α-cristobalite SiO2(101) with 4.9 single silanols per nm², reaction O-SiMe(OMe)2* + H2O → O-SiMe(OH)(OMe)* + MeOH (co-reactant's ligand exchange; following O-H* + SiMe(OMe)3 → O-SiMe(OMe)2* + MeOH; the grafted Si is bonded to one O of the surface), 1.63 nm² cell
functional: transition-state theory on rev-vdW-DF2//r2SCAN+rVV10
remark: r2SCAN+rVV10 missed its lab check on barriers; a higher saddle may lie on the way
log_10 r for barrier crossing from the gas phase (r in s⁻¹ per unoccupied site, p = 1 Torr, T = 100 °C): -5.5
log_10 r for barrier crossing from the gas phase (r in s⁻¹ per unoccupied site, p = 1 Torr, T = 200 °C): -4.3
log_10 r for barrier crossing from the gas phase (r in s⁻¹ per unoccupied site, p = 1 Torr, T = 300 °C): -3.5
log_10 r for barrier crossing from the gas phase (r in s⁻¹ per unoccupied site, p = 1 Torr, T = 400 °C): -2.9
log10(k_f/s⁻¹) at 100 °C starting from the adsorbed pre-reaction complex: -3.0
log10(k_f/s⁻¹) at 200 °C starting from the adsorbed pre-reaction complex: -0.1